Simulation summary

With HSE06, we obtain for an O dopant on a N site paired with a Si dopant on an Al site in w-AlN (charge +1, spin 1/2, about Cs symmetry, nucleus: N with 1 Si at 1.78 Å and 3 Al at 1.92 to 1.95 Å, 1.78 Å from the atom with the most spin, mean of 2 alike) (remark: this charge is never the stable one) a nitrogen-14 hyperfine interaction tensor eigenvalue closest to zero of 19.8 MHz, a principal component of A(¹⁴N) with the second-largest magnitude of 20.1 MHz, a largest-magnitude principal component of the nitrogen-14 hyperfine interaction of 28.5 MHz and a core-polarization contribution to the ¹⁴N isotropic hyperfine coupling constant of -2.24 MHz.